Simulation summary

Li₂Ir intermetallic (space group P3̄m1), face: (0 0 1) / r2SCAN, with faces that a learned potential relaxed and DFT didn't / nanoparticle formation energy ΔE_f at a size of 5 nm, using slab models relaxed only with a machine-learned interatomic potential -0.031 eV atom⁻¹
Ir3AsP (space group I4/mmm) / r2SCAN, with faces that a learned potential relaxed and DFT didn't / nanoparticle formation energy ΔE_f at a size of 5 nm, using slab models relaxed only with a machine-learned interatomic potential -0.136 eV atom⁻¹
SrLi₄K₂Ge₈Si₁₆P₂₄ (space group P4/m) / r2SCAN, with faces that a learned potential relaxed and DFT didn't / nanoparticle formation energy ΔE_f at a size of 5 nm, using slab models relaxed only with a machine-learned interatomic potential -0.203 eV atom⁻¹
LaPt₆ intermetallic (space group R3̄m), face: (0 0 1) / r2SCAN+rVV10, with faces that a learned potential relaxed and DFT didn't / nanoparticle formation energy ΔE_f at a size of 5 nm, using slab models relaxed only with a machine-learned interatomic potential -0.352 eV atom⁻¹